Computed values

hydroxylated (-111) surface of monoclinic HfO2 with terminal and bridging OH coverages of 2.3 and 2.3 nm⁻², respectively, reaction Ru(dmbd)(CO)3 → RuC9H10O3* (in which the surface's O-H bond parts; Ru(dmbd)(CO)3 = tricarbonyl(2,3-dimethylbutadiene)ruthenium), 1.31 nm² cell, gas at 10 Pa by transition-state theory on rev-vdW-DF2//r2SCAN+rVV10 (remark: this method missed its lab check on sticking probabilities) => Arrhenius activation energy for reaction from the adsorbed state (250 °C) 0.72 eV, log10 of the surface reaction rate constant relative to the adsorbed state, k in s⁻¹, T = 250 °C 4.9, lg(k_rev/s⁻¹), T = 250 °C 7.8, base-10 logarithm of the per-site forward rate in s⁻¹ at 250 °C, assuming no reverse reaction -3.1
bare Mo(110) surface, triisobutylaluminium adsorbed on a full inhibitor layer of aniline (bound by aniline → C6H6N* + ½ H2; 2.6 per nm²), less one molecule per cell,, 1.54 nm² cell by r2SCAN+rVV10 (remark: not checked against measurements) => molecular adsorption energy (negative if bound) -1.89 eV
a-Al2O3 at 7.2 OH nm⁻² with surface-bound O-Co(C5H5)* from the CoCp2 + O-H* ligand-exchange step with cyclopentadiene elimination, reaction Co(C5H5)* + H2 → CoH(C5H5)* + H* (with that H on an atom that held the fragment), 1.11 nm² cell by HSE06-D3(BJ)//r2SCAN+rVV10 (remark: not checked against measurements; its electronic state is in doubt; one patch of a glass that a learned potential made; the precursor's own reaction is doubtful; the product is barely a minimum; the reference surface isn't in its lowest form; the slab has a lower form) => ΔE_r for forming the adsorbed products from the non-interacting reactants 0.30 eV
α-cristobalite SiO2(101) surface with a single-silanol density of 4.9 nm⁻², reaction Ru(tmm)(CO)3 → Ru(tmm)(CO)2* + CO (Ru(tmm)(CO)3 = tricarbonyl(trimethylenemethane)ruthenium), 1.63 nm² cell by r2SCAN+rVV10 => final-state (FS) bond length of the new Ru–O bond 2.28 Å
bare W(110) surface, reaction [C4H9S]* + MoCl5 → Cl* + [C4H9S]MoCl4 at a full inhibitor layer of butanethiol (bound by BuSH → C4H9S* + ½ H2; 6.1 per nm²), 1.48 nm² cell by rev-vdW-DF2//r2SCAN+rVV10 (remark: not checked against measurements; other bonds change too) => ΔE_r for forming the adsorbed products from the non-interacting reactants 0.16 eV
bare Ru(0001), reaction Ru(tmm)(CO)3 → C7H5O3Ru* + H* (by C-H scission; Ru(tmm)(CO)3 = tricarbonyl(trimethylenemethane)ruthenium) at a full inhibitor layer of phenol (bound by phenol → C6H5O* + ½ H2; 2.5 per nm²), 1.57 nm² cell, gas at 10 Pa by transition-state theory on optB88-vdW//r2SCAN+rVV10 (remark: not checked against measurements; with estimated vibrations) => log10 of the surface reaction rate constant relative to the adsorbed state, k in s⁻¹, T = 250 °C -10.2
bare Pt(111) surface, tricarbonyl(trimethylenemethane)ruthenium adsorbed on a full inhibitor layer of 3-hexyne (bound by hexyne → C6H9* + ½ H2; 3.0 per nm²), less one molecule per cell,, 1.67 nm² cell by r2SCAN+rVV10 (remark: it binds more strongly between the inhibitors) => shortest adsorbate–surface C–Pt distance (C of the adsorbate, Pt of the surface) 1.97 Å, z(Ru, precursor) − z(top heavy atom, undisturbed layer) -1.4 Å, sum of the Bader net atomic charges over the adsorbed molecule -0.11 e
amorphous MoO3 surface bearing 4.1 OH groups per square nanometer, a model of the native oxide on Mo metal, reaction [C2H3O2]* + MoCl5 → Cl* + [C2H3O2]MoCl4* at a full inhibitor layer of acetic acid (bound by AcOH + OH* → C2H3O2* + H2O; 4.1 per nm²), less one molecule per cell,, 1.46 nm² cell, gas at 10 Pa by transition-state theory on HSE06-D3(BJ)//r2SCAN+rVV10 (remark: not checked against measurements; an unconfirmed saddle; one patch of a glass that a learned potential made; the reference layer relaxed to a lower form; with estimated vibrations) => log10 of the surface reaction rate constant relative to the adsorbed state, k in s⁻¹, T = 400 °C 4.7